Simulation summary

compound	symmetry	system	functional	surface energy γ [J/m^2]	measured
HfPdSi	Pnma	(001) surface, 15.1 Å film	r2SCAN meta-GGA	2.5	-
cerium scandium antimonide (CeScSb)	I4/mmm	(100) face, 8.8 Å thick film	MACE-MPA-0 (machine-learned potential)	0.9	-
Sc-Ta-Ru compound ScTa₂Ru	Immm	(010) face, 4.5 Å thick film	DFT (PBEsol)	2.1	-
Al₂SiSe	I4̄2d	(110) face, 8.0 Å thick film	SevenNet-l3i5 (machine-learned potential)	0.6	-
cadmium indium oxide (Cd₂In₂O₅)	R3m	(112̄0) face, 3.5 Å thick film	MACE-MPA-0 (machine-learned potential)	0.6	-
ordered Ta₀.₅Nb₀.₅W₃	Imm2	(010) face, 11.2 Å thick film	DFT (PBEsol)	3.4	-
barium copper arsenide (BaCuAs)	P2₁3	(001) face, 13.2 Å thick film	HSE06 hybrid DFT	0.6	-
fcc platinum	-	(111) face, 9.0 Å thick film	DFT (PBEsol)	1.9	Pt (Fm-3m): mean surface energy 2.28 J/m² (solid at melting point)